an isolated pair of neutral N and Si atoms, lowest electronic state found, classical scattering by the repulsive part of the potential, by centre-of-mass energy / scalar-relativistic MP2 (remark: not checked against measurements; the basis may hold a barely bound electron too tightly) / momentum-transfer cross section (at 3000 eV): 0.156 Å²
an isolated pair of neutral Co and Rh atoms, lowest electronic state found, classical scattering by the repulsive part of the potential, by centre-of-mass energy / scalar-relativistic LDA (remark: not checked against measurements) / momentum-transfer cross section (at 100 eV): 3.67 Å² / momentum-transfer cross section (at 300 eV): 2.39 Å² / momentum-transfer cross section (at 1000 eV): 1.37 Å² / momentum-transfer cross section (at 3000 eV): 0.747 Å²
isolated system of one neutral lanthanum atom and one neutral osmium atom, energy: CM frame, scattering: classical, potential: repulsive part, state: lowest found / scalar-relativistic ωB97M-V (remark: not checked against measurements) / momentum-transfer cross section (at 100 eV): 5.35 Å² / momentum-transfer cross section (at 300 eV): 3.70 Å² / momentum-transfer cross section (at 1000 eV): 2.21 Å² / momentum-transfer cross section (at 3000 eV): 1.25 Å²
isolated system of one neutral sulfur atom and one neutral vanadium atom, energy: CM frame, scattering: classical, potential: repulsive part, state: lowest found / scalar-relativistic r2SCAN (remark: not checked against measurements) / momentum-transfer cross section (at 100 eV): 3.11 Å² / momentum-transfer cross section (at 300 eV): 1.87 Å² / momentum-transfer cross section (at 1000 eV): 0.891 Å² / momentum-transfer cross section (at 3000 eV): 0.398 Å²
isolated system of one neutral gallium atom and one neutral germanium atom, energy: CM frame, scattering: classical, potential: repulsive part, state: lowest found / scalar-relativistic MP2 (remark: not checked against measurements) / momentum-transfer cross section (at 100 eV): 3.65 Å² / momentum-transfer cross section (at 300 eV): 2.33 Å²
isolated system of one neutral argon atom and one neutral rhenium atom, energy: CM frame, scattering: classical, potential: repulsive part, state: lowest found / scalar-relativistic LDA (remark: not checked against measurements) / momentum-transfer cross section (at 100 eV): 4.17 Å² / momentum-transfer cross section (at 300 eV): 2.60 Å² / momentum-transfer cross section (at 1000 eV): 1.41 Å² / momentum-transfer cross section (at 3000 eV): 0.731 Å²
an isolated pair of neutral Mg and Sn atoms, lowest electronic state found, classical scattering by the repulsive part of the potential, by centre-of-mass energy / scalar-relativistic CCSD(T) (remark: not checked against measurements) / momentum-transfer cross section (at 100 eV): 3.77 Å²
neutral H atom interacting with a second neutral H atom in vacuum, energy: CM frame, scattering: classical, potential: repulsive part, state: lowest found / scalar-relativistic CCSD(T) (remark: not checked against measurements) / momentum-transfer cross section (at 100 eV): 0.0537 Å²
isolated system of one neutral hydrogen atom and one neutral antimony atom, energy: CM frame, scattering: classical, potential: repulsive part, state: lowest found / scalar-relativistic CCSD(T) (remark: not checked against measurements) / momentum-transfer cross section (at 100 eV): 1.18 Å² / momentum-transfer cross section (at 300 eV): 0.550 Å² / momentum-transfer cross section (at 1000 eV): 0.204 Å² / momentum-transfer cross section (at 3000 eV): 0.0654 Å²
isolated system of one neutral cobalt atom and one neutral iodine atom, energy: CM frame, scattering: classical, potential: repulsive part, state: lowest found / scalar-relativistic ωB97M-V (remark: not checked against measurements) / momentum-transfer cross section (at 100 eV): 4.40 Å² / momentum-transfer cross section (at 300 eV): 2.79 Å² / momentum-transfer cross section (at 1000 eV): 1.52 Å² / momentum-transfer cross section (at 3000 eV): 0.805 Å²
isolated system of one neutral tantalum atom and one neutral thallium atom, energy: CM frame, scattering: classical, potential: repulsive part, state: lowest found / scalar-relativistic CCSD(T) (remark: not checked against measurements) / momentum-transfer cross section (at 100 eV): 5.87 Å² / momentum-transfer cross section (at 300 eV): 3.82 Å²
isolated system of one neutral sodium atom and one neutral yttrium atom, energy: CM frame, scattering: classical, potential: repulsive part, state: lowest found / scalar-relativistic PBE0 (remark: not checked against measurements) / momentum-transfer cross section (at 100 eV): 3.46 Å² / momentum-transfer cross section (at 300 eV): 1.90 Å² / momentum-transfer cross section (at 1000 eV): 0.941 Å² / momentum-transfer cross section (at 3000 eV): 0.429 Å²
an isolated pair of neutral N and Ne atoms, lowest electronic state found, classical scattering by the repulsive part of the potential, by centre-of-mass energy / scalar-relativistic PBE0 (remark: not checked against measurements) / momentum-transfer cross section (at 100 eV): 1.43 Å² / momentum-transfer cross section (at 300 eV): 0.766 Å² / momentum-transfer cross section (at 1000 eV): 0.322 Å² / momentum-transfer cross section (at 3000 eV): 0.111 Å²
an isolated pair of neutral Br and Pd atoms, lowest electronic state found, classical scattering by the repulsive part of the potential, by centre-of-mass energy / scalar-relativistic LDA (remark: not checked against measurements) / momentum-transfer cross section (at 100 eV): 4.47 Å² / momentum-transfer cross section (at 300 eV): 2.94 Å² / momentum-transfer cross section (at 1000 eV): 1.64 Å² / momentum-transfer cross section (at 3000 eV): 0.860 Å²
an isolated pair of neutral Cr and Nb atoms, lowest electronic state found, classical scattering by the repulsive part of the potential, by centre-of-mass energy / scalar-relativistic LDA (remark: not checked against measurements) / momentum-transfer cross section (at 100 eV): 3.47 Å² / momentum-transfer cross section (at 300 eV): 2.31 Å² / momentum-transfer cross section (at 1000 eV): 1.33 Å² / momentum-transfer cross section (at 3000 eV): 0.681 Å²
isolated system of one neutral barium atom and one neutral gold atom, energy: CM frame, scattering: classical, potential: repulsive part, state: lowest found / scalar-relativistic PBE0 (remark: not checked against measurements) / momentum-transfer cross section (at 100 eV): 5.82 Å² / momentum-transfer cross section (at 300 eV): 3.89 Å² / momentum-transfer cross section (at 1000 eV): 2.30 Å² / momentum-transfer cross section (at 3000 eV): 1.29 Å²
isolated system of one neutral aluminum atom and one neutral tin atom, energy: CM frame, scattering: classical, potential: repulsive part, state: lowest found / scalar-relativistic r2SCAN (remark: not checked against measurements) / momentum-transfer cross section (at 100 eV): 3.83 Å² / momentum-transfer cross section (at 300 eV): 2.32 Å² / momentum-transfer cross section (at 1000 eV): 1.18 Å²
isolated system of one neutral barium atom and one neutral hafnium atom, energy: CM frame, scattering: classical, potential: repulsive part, state: lowest found / scalar-relativistic PBE0 (remark: not checked against measurements) / momentum-transfer cross section (at 100 eV): 5.85 Å² / momentum-transfer cross section (at 300 eV): 3.74 Å² / momentum-transfer cross section (at 1000 eV): 2.13 Å² / momentum-transfer cross section (at 3000 eV): 1.20 Å²
an isolated pair of neutral Lu and Ir atoms, lowest electronic state found, classical scattering by the repulsive part of the potential, by centre-of-mass energy / scalar-relativistic ωB97M-V (remark: not checked against measurements) / momentum-transfer cross section (at 100 eV): 5.01 Å² / momentum-transfer cross section (at 300 eV): 3.45 Å² / momentum-transfer cross section (at 1000 eV): 2.12 Å² / momentum-transfer cross section (at 3000 eV): 1.26 Å²
isolated system of one neutral aluminum atom and one neutral ruthenium atom, energy: CM frame, scattering: classical, potential: repulsive part, state: lowest found / scalar-relativistic CCSD(T) (remark: not checked against measurements; a point of its curve is missing) / momentum-transfer cross section (at 100 eV): 3.59 Å²
isolated system of one neutral indium atom and one neutral iridium atom, energy: CM frame, scattering: classical, potential: repulsive part, state: lowest found / scalar-relativistic CCSD(T) (remark: not checked against measurements) / momentum-transfer cross section (at 100 eV): 5.56 Å² / momentum-transfer cross section (at 300 eV): 3.65 Å²
isolated system of one neutral selenium atom and one neutral osmium atom, energy: CM frame, scattering: classical, potential: repulsive part, state: lowest found / scalar-relativistic Hartree-Fock (remark: not checked against measurements) / momentum-transfer cross section (at 100 eV): 4.85 Å² / momentum-transfer cross section (at 300 eV): 3.14 Å² / momentum-transfer cross section (at 1000 eV): 1.76 Å² / momentum-transfer cross section (at 3000 eV): 0.982 Å²
isolated system of one neutral sodium atom and one neutral cesium atom, energy: CM frame, scattering: classical, potential: repulsive part, state: lowest found / scalar-relativistic PBE0 (remark: not checked against measurements) / momentum-transfer cross section (at 100 eV): 3.97 Å² / momentum-transfer cross section (at 300 eV): 2.27 Å² / momentum-transfer cross section (at 1000 eV): 1.13 Å²
an isolated pair of neutral Zr and Cs atoms, lowest electronic state found, classical scattering by the repulsive part of the potential, by centre-of-mass energy / scalar-relativistic CCSD(T) (remark: not checked against measurements; less sure, as one determinant describes the pair poorly) / momentum-transfer cross section (at 100 eV): 5.99 Å² / momentum-transfer cross section (at 300 eV): 3.67 Å² / momentum-transfer cross section (at 1000 eV): 1.95 Å² / momentum-transfer cross section (at 3000 eV): 1.04 Å²
an isolated pair of neutral F and In atoms, lowest electronic state found, classical scattering by the repulsive part of the potential, by centre-of-mass energy / scalar-relativistic Hartree-Fock (remark: not checked against measurements) / momentum-transfer cross section (at 100 eV): 3.25 Å² / momentum-transfer cross section (at 300 eV): 1.89 Å² / momentum-transfer cross section (at 1000 eV): 0.936 Å² / momentum-transfer cross section (at 3000 eV): 0.433 Å²
isolated system of one neutral oxygen atom and one neutral krypton atom, energy: CM frame, scattering: classical, potential: repulsive part, state: lowest found / scalar-relativistic PBE0 (remark: not checked against measurements) / momentum-transfer cross section (at 100 eV): 2.58 Å² / momentum-transfer cross section (at 300 eV): 1.57 Å² / momentum-transfer cross section (at 1000 eV): 0.741 Å² / momentum-transfer cross section (at 3000 eV): 0.329 Å²
isolated system of one neutral calcium atom and one neutral indium atom, energy: CM frame, scattering: classical, potential: repulsive part, state: lowest found / scalar-relativistic PBE0 (remark: not checked against measurements) / momentum-transfer cross section (at 100 eV): 4.56 Å² / momentum-transfer cross section (at 300 eV): 2.67 Å² / momentum-transfer cross section (at 1000 eV): 1.40 Å² / momentum-transfer cross section (at 3000 eV): 0.700 Å²
isolated system of one neutral xenon atom and one neutral mercury atom, energy: CM frame, scattering: classical, potential: repulsive part, state: lowest found / scalar-relativistic MP2 (remark: not checked against measurements) / momentum-transfer cross section (at 100 eV): 6.14 Å² / momentum-transfer cross section (at 300 eV): 4.01 Å² / momentum-transfer cross section (at 1000 eV): 2.34 Å² / momentum-transfer cross section (at 3000 eV): 1.30 Å²
isolated system of one neutral boron atom and one neutral krypton atom, energy: CM frame, scattering: classical, potential: repulsive part, state: lowest found / scalar-relativistic Hartree-Fock (remark: not checked against measurements) / momentum-transfer cross section (at 100 eV): 2.57 Å² / momentum-transfer cross section (at 300 eV): 1.33 Å² / momentum-transfer cross section (at 1000 eV): 0.571 Å² / momentum-transfer cross section (at 3000 eV): 0.229 Å²
isolated system of one neutral boron atom and one neutral neon atom, energy: CM frame, scattering: classical, potential: repulsive part, state: lowest found / scalar-relativistic CCSD(T) (remark: not checked against measurements; less sure, as one determinant describes the pair poorly) / momentum-transfer cross section (at 1000 eV): 0.246 Å² / momentum-transfer cross section (at 3000 eV): 0.0793 Å²
isolated system of one neutral potassium atom and one neutral molybdenum atom, energy: CM frame, scattering: classical, potential: repulsive part, state: lowest found / scalar-relativistic Hartree-Fock (remark: not checked against measurements) / momentum-transfer cross section (at 100 eV): 4.26 Å² / momentum-transfer cross section (at 300 eV): 2.50 Å² / momentum-transfer cross section (at 1000 eV): 1.29 Å² / momentum-transfer cross section (at 3000 eV): 0.623 Å²
an isolated pair of neutral He and Re atoms, lowest electronic state found, classical scattering by the repulsive part of the potential, by centre-of-mass energy / scalar-relativistic r2SCAN (remark: not checked against measurements) / momentum-transfer cross section (at 100 eV): 1.72 Å² / momentum-transfer cross section (at 300 eV): 0.907 Å² / momentum-transfer cross section (at 1000 eV): 0.392 Å² / momentum-transfer cross section (at 3000 eV): 0.158 Å²